Calculated properties

Calculations on NbTi<sub>2</sub>Ru<sub>3</sub> in P4/mmm (in the unit cell of ZrTi<sub>2</sub>Ru<sub>3</sub>) with r2SCAN yield an electronic DOS in a window of about ±0.2 eV centered on the Fermi energy of 0.566 states/eV per atom.
Calculations on ScPt<sub>2</sub>Sn in P4/mmm with HISS+SOC yield an electronic DOS in a window of about ±0.2 eV centered on the Fermi energy of 0.334 states/eV per atom and a mean magnitude of the group velocity on the Fermi surface of 7.377 10⁵ m/s.
With optB88-vdW, we obtain for WC-type RuB (+2% (10-10) biaxial strain) an electronic DOS in a window of about ±0.2 eV centered on the Fermi energy of 0.300 states/eV per atom, a mean magnitude of the group velocity on the Fermi surface of 6.198 10⁵ m/s, an elastic strain energy of 15.88 meV atom⁻¹ and an average in-plane stress (σ<sub>xx</sub> + σ<sub>yy</sub>)/2 (tensile > 0) of 11.97 GPa.
With PBEsol, we obtain for IrPt<sub>4</sub> in I4/m an electronic DOS in a window of about ±0.2 eV centered on the Fermi energy of 1.522 states/eV per atom, a Voigt–Reuss–Hill shear modulus of 101.5 GPa, a polycrystalline Young's modulus (Hill) of 274.3 GPa, a c<sub>11</sub> of 429.4 GPa, a c<sub>12</sub> of 239.2 GPa and a c<sub>13</sub> of 252.6 GPa.
Calculations on TiZn in P4/nmm (on the lattice of TiAg) with r2SCAN+D3(BJ)-ATM yield an electronic DOS in a window of about ±0.2 eV centered on the Fermi energy of 0.857 states/eV per atom.
With r2SCAN, we obtain for Mo5W4 in P-3m1 an electronic DOS in a window of about ±0.2 eV centered on the Fermi energy of 0.492 states/eV per atom.
With revTPSS, we obtain for Zr<sub>3</sub>NbSi<sub>2</sub>C<sub>2</sub> in P3m1 an electronic DOS in a window of about ±0.2 eV centered on the Fermi energy of 0.485 states/eV per atom.
With HSE06, we obtain for BaPtZn in P6<sub>3</sub>/mmc (remark: doubtful) an electronic DOS in a window of about ±0.2 eV centered on the Fermi energy of 0.346 states/eV per atom.
With r2SCAN, we obtain for SnSiC in P-3m1 an electronic DOS in a window of about ±0.2 eV centered on the Fermi energy of 0.077 states/eV per atom, a Voigt–Reuss–Hill shear modulus of 64.55 GPa, a polycrystalline Young's modulus (Hill) of 159.6 GPa, a c<sub>11</sub> of 202.4 GPa, a c<sub>12</sub> of 43.76 GPa and a c<sub>13</sub> of 42.15 GPa.
With SCAN, we obtain for Ca2ZnGa in Fm-3m (on the lattice of Ca2AuGa) an electronic DOS in a window of about ±0.2 eV centered on the Fermi energy of 0.519 states/eV per atom and a mean magnitude of the group velocity on the Fermi surface of 7.382 10⁵ m/s.
With LDA, we obtain for V<sub>3</sub>CN<sub>2</sub> in Amm2 an electronic DOS in a window of about ±0.2 eV centered on the Fermi energy of 0.287 states/eV per atom.
Calculations on AuInPd in R-3m with LDA yield an electronic DOS in a window of about ±0.2 eV centered on the Fermi energy of 0.354 states/eV per atom.